Computed values

HSE06-D3(BJ)//r2SCAN+rVV10 predicts that the reaction H2O → OH* + H* (dissociative adsorption) on uncovered MgO(100) surface (periodic surface cell, 1.41 nm²) (remark: not checked against measurements) has an adsorption energy before reaction (negative if bound) of -0.63 eV.

r2SCAN+rVV10 gives a loss peak (mostly the S-H stretch of hydrogen-bonded SH2 bonded to Zn; the lower in wavenumber of 2 such) in the infrared difference spectrum (after less before, reacting groups only, field normal to the surface, 20 cm-1 line width) of the step S-H* + MoO2Cl2 → S-MoO2Cl* + HCl on mixed adlayer of H$_2$S, SH and H on sphalerite-structure ZnS(110), formed by adsorbing one molecule per top-layer Zn and dissociating a third of the molecules (supercell cross-section 1.2 nm²) (remark: not checked against measurements; the product may have lower forms) an infrared intensity lost (per cell, as that of one line of the same height) of 48 km/mol.